Computed values

A surface Ga atom (bonded to 3 O, and to C of the adsorbate; 0.1 Å above the adsorbate-free surface's top heavy atom) beside reacted AlMe2Cl (split into CH3AlCl (on Ga and O) and CH3 (on Ga)) on bare β-Ga2O3 (010) surface (surface coverage 0.73 nm⁻²) was studied in PBEsol ΔSCF on r2SCAN+rVV10 geometries (remark: its lab check passed, but had no case like this; the surface is metastable, as it has a lower form; other products may be lower), where its ΔE_B(Ga 2p3/2) relative to the substrate line equals -0.19 eV.
A surface Ga atom (bonded to 3 N, and to O of the adsorbate; 0.1 Å above the adsorbate-free surface's top heavy atom) beside reacted iPrOH (split into C3H7O (on Ga) and H (on N)) on bare GaN(10-10) (coverage 1.01 per nm²) was studied in HSE06 ΔSCF on r2SCAN+rVV10 geometries (remark: its lab check passed, but had no case like this; other products may be lower), where its ΔE_B(Ga 2p3/2) relative to the substrate line equals 0.19 eV.